- Pd5Se4 in P21/c: optB88-vdW near-Fermi-level density of states (DOS, window half-width ≈ 0.4 eV) 0.432 states/eV per atom
- IrAl3 in P63/mmc, Co substituting for Ir, 25% Co: GGA-PBEsol near-Fermi-level density of states (DOS, window half-width ≈ 0.4 eV) 0.241 states/eV per atom
- Al₇Cu₂Y₂Ca in #12: GGA-PBEsol near-Fermi-level density of states (DOS, window half-width ≈ 0.4 eV) 0.413 states/eV per atom
- AlZn₃Y₄ in #47, V_Al (q = 0), 32 atoms/cell: SG4 near-Fermi-level density of states (DOS, window half-width ≈ 0.4 eV) 0.861 states/eV per atom
- SnGe₈C in #8, In_Ge (site 4 of 8), 1 of 24 replaced: HISS near-Fermi-level density of states (DOS, window half-width ≈ 0.4 eV) 0.085 states/eV per atom
- NbZrSi₂As₂ in #99, W_Zr, 1 of 4 replaced: AM05 near-Fermi-level density of states (DOS, window half-width ≈ 0.4 eV) 0.275 states/eV per atom
- PtLa₄SeS₂ in #10, V_S (q = 0) (site 2 of 2), 32 atoms/cell: OFR2 near-Fermi-level density of states (DOS, window half-width ≈ 0.4 eV) 0.788 states/eV per atom
- Ga₂In₃Mg₄ in #12, In_Mg (q = 0) (next to 1 Ga, 7 In and 4 Mg), 36 atoms/cell: r²SCAN near-Fermi-level density of states (DOS, window half-width ≈ 0.4 eV) 0.356 states/eV per atom
- Cu4In3Sn in Pmm2, neutral In-on-Sn antisite, 32-atom cell: AM05 near-Fermi-level density of states (DOS, window half-width ≈ 0.4 eV) 0.316 states/eV per atom
- Cs2ZnF5 in P4/mmm, neutral F vacancy (6-fold site), 32-atom cell: r2SCAN+SOC near-Fermi-level density of states (DOS, window half-width ≈ 0.4 eV) 0.465 states/eV per atom
- Si3CSn2 in Cm, neutral Si vacancy (site 3 of 3), 36-atom cell: GGA-PBEsol near-Fermi-level density of states (DOS, window half-width ≈ 0.4 eV) 0.216 states/eV per atom
- TaHf₂S₂Se₄ in #156, V_Ta (q = 0), 36 atoms/cell: r2SCAN+rVV10 near-Fermi-level density of states (DOS, window half-width ≈ 0.4 eV) 0.175 states/eV per atom
- ZrHf₂C₃ in #2: r2SCAN+SOC near-Fermi-level density of states (DOS, window half-width ≈ 0.4 eV) 0.125 states/eV per atom
- SrAuF4 in I4/mcm, Cl substituting for F, 1 in 16: r²SCAN near-Fermi-level density of states (DOS, window half-width ≈ 0.4 eV) 0.443 states/eV per atom
- AlZn₃Ca₂ in #194: GGA-PBEsol near-Fermi-level density of states (DOS, window half-width ≈ 0.4 eV) 0.404 states/eV per atom
- Pt₄S₅Te₃ in #6, V_S (q = 0) (site 5 of 5), 24 atoms/cell: rev-vdW-DF2 near-Fermi-level density of states (DOS, window half-width ≈ 0.4 eV) 0.305 states/eV per atom
- Zr6FeSb2 in P-62m, Ti substituting for Zr (13-fold site), 5.56% Ti: r²SCAN near-Fermi-level density of states (DOS, window half-width ≈ 0.4 eV) 0.923 states/eV per atom
- PtCu3 in Pm-3m, Re substituting for Cu, 1 in 24: HSE near-Fermi-level density of states (DOS, window half-width ≈ 0.4 eV) 0.245 states/eV per atom
- Ta6WC7 in C2/m: r²SCAN near-Fermi-level density of states (DOS, window half-width ≈ 0.4 eV) 0.334 states/eV per atom
- Pd₂TeSe₃ in #7, Se_Pd (q = 0) (next to 4 Se and 2 Te), 24 atoms/cell: OFR2 near-Fermi-level density of states (DOS, window half-width ≈ 0.4 eV) 0.550 states/eV per atom
- TaW3N4 in Pmm2, neutral N vacancy (site 3 of 4), 32-atom cell: HSE03 near-Fermi-level density of states (DOS, window half-width ≈ 0.4 eV) 0.353 states/eV per atom
- SnTiHf₂Te₅S₃ in #6: rev-vdW-DF2 near-Fermi-level density of states (DOS, window half-width ≈ 0.4 eV) 0.405 states/eV per atom, excess enthalpy over a mechanical mixture of P2/m Hf₂TiSnS₈ and P2/m Hf₂TiSnTe₈ 31.41 meV/atom
- PtWNb₆ in #139, V_Nb (q = 0) (14-fold site), 32 atoms/cell: HSE near-Fermi-level density of states (DOS, window half-width ≈ 0.4 eV) 0.690 states/eV per atom
- SnIr₁₂Ge₃ in #111: GGA-PBEsol near-Fermi-level density of states (DOS, window half-width ≈ 0.4 eV) 0.656 states/eV per atom, excess enthalpy over a mechanical mixture of I4/mcm Ir₃Ge and I4/mcm Ir₃Sn 21.53 meV/atom
- CoFe₅Mn₂ in #139, Ni_Co, 1 of 4 replaced: r²SCAN near-Fermi-level density of states (DOS, window half-width ≈ 0.4 eV) 0.797 states/eV per atom, electron spin polarization in an energy window around E_F -61.20 %, total spin magnetic moment of the cell 88.3 μB, maximum atom-resolved spin moment 3.354 μB
- Rh₆Ti₂B in #225: SCAN+rVV10 near-Fermi-level density of states (DOS, window half-width ≈ 0.4 eV) 0.496 states/eV per atom
- ZnPdMgBa in #160, Mg_Pd (q = 0), 32 atoms/cell: GGA-PBEsol near-Fermi-level density of states (DOS, window half-width ≈ 0.4 eV) 0.560 states/eV per atom
- Zn₆AuCoPt₈ in #65: GGA-PBEsol (remark: doubtful: it relaxed to a cell whose proportions differ from the given one's by over 8%) near-Fermi-level density of states (DOS, window half-width ≈ 0.4 eV) 0.503 states/eV per atom, electron spin polarization in an energy window around E_F -35.01 %, maximum atom-resolved spin moment 1.830 μB, excess enthalpy over a mechanical mixture of I4/mmm Pt₄AuZn₃ and I4/mmm Pt₄CoZn₃ 14.96 meV/atom
- Ta₃Si₂ in #127, Ta_Si (q = 0), 30 atoms/cell: vdW-DF3-opt2 near-Fermi-level density of states (DOS, window half-width ≈ 0.4 eV) 0.520 states/eV per atom
- Ca₂Sr₂SiGe₃N₄ in #6: r²SCAN near-Fermi-level density of states (DOS, window half-width ≈ 0.4 eV) 0.179 states/eV per atom
- Zn₂Pt₇Sr₃ in #12: SOGGA near-Fermi-level density of states (DOS, window half-width ≈ 0.4 eV) 0.470 states/eV per atom
- Zr3InN in Cmcm, P substituting for N, 1 in 6: TM near-Fermi-level density of states (DOS, window half-width ≈ 0.4 eV) 0.582 states/eV per atom